r2SCAN meta-GGA gives strontium monogermanide (SrGe) (space group P2_12_12_1) (temperature: 300) a r2SCAN BTE lattice thermal conductivity along c at 300 K of 1.73 W m⁻¹ K⁻¹.
r2SCAN meta-GGA predicts that CsKSn2O3 (space group R-3m) has a calculated Eg of 1.47 eV.
r2SCAN meta-GGA gives Ti8GeSi7 (space group Pm) a compression modulus of 152 GPa.
r2SCAN+rVV10 predicts that Mn3Sc2Te3O18 (space group R32) has a formation energy of -1.94 eV/atom.
r2SCAN meta-GGA predicts that Ca2Ag2InV3O12 (space group Cc) has a modulus of elasticity in shear of 23 GPa and a Young's modulus of 63 GPa.
r2SCAN meta-GGA gives Li2Ni2Ga3 (space group R-3m) a compression modulus of 90 GPa.
r2SCANh predicts that CuZn23O24 (space group C2/m) has a calculated Eg of 2.16 eV.
r2SCAN+rVV10 predicts that BaAgInSe3 (space group Cmcm) has a crystal density of 6.38 g/cm³, an energy relative to the most stable decomposition products of 86 meV atom⁻¹ and a cohesive energy per atom of 3.78 eV/atom.
r2SCAN meta-GGA gives Ta2O3 (space group P4/mmm) a weighted surface energy of the Wulff shape of 0.96 J/m^2, an area fraction of the dominant facet family in the Wulff shape of 44 %, a degree of flatness of the equilibrium particle shape of 1.46, an elongation ratio of the Wulff shape of 1, a sphericity of the equilibrium crystal shape of 0.83 and a formation energy of a 5 nm nanoparticle of -2.416 eV/atom.
r2SCAN meta-GGA gives Ta2C3 (space group R-3m) an average volume per atom of 11.2 A^3/atom.
r2SCAN meta-GGA predicts that CsTh6Ga2Al5Ge2Si9 (space group P-6m2) has a magnetization M of 0.00 μB/atom.
r2SCAN+rVV10 gives SnGeO2F4 (space group P-1) a crystal density of 5.27 g/cm³ and a cohesive energy per atom of 4.39 eV/atom.
r2SCAN meta-GGA gives sodium cerate (Na2CeO3) (space group C2/c) an EST (hole) of 0.54 eV and an energy of the self-trapped hole level above the valence band maximum of 1.37 eV.
HSE06+D3 predicts that Ca2Hg5Cd5O10(OH)2Cl2 (space group P2_1/m) has an average volume per atom of 15.9 A^3/atom.
r2SCAN+rVV10 predicts that CsGa(SO4)2 (space group P-3) has a calculated Eg of 5.83 eV.
band alignment (HSE06, as a correction to r2SCAN+rVV10) gives the (101) surface of LiAlTe2 (space group I-42d) (against: water) (remark: from the mean of two faces 0.9 eV apart; about 0.3 eV less on a face of like energy) a CBM energy above the H⁺/H₂ level at pH 7 (HSE06) of 1.26 eV.